DFT results

Calculations on MoCl5 adsorbed on a full inhibitor layer of ethanol (bound by EtOH → C2H5O* + ½ H2; 6.7 per nm²), less one molecule per cell, on bare TiN(100) (1.78 nm² cell) with r2SCAN+rVV10 (remark: not checked against measurements) yield a molecular adsorption energy (negative if bound) of -3.10 eV.

With rev-vdW-DF2//r2SCAN+rVV10, we obtain for tricarbonyl(2,3-dimethylbutadiene)ruthenium adsorbed on amorphous Al<sub>2</sub>O<sub>3</sub> surface with an OH density of 7.2 nm⁻² (slab cell with a surface area of 1.11 nm²) (remark: not checked against measurements; one patch of a glass that a learned potential made; the slab has a lower form) a molecular adsorption energy (negative if bound) of -0.85 eV.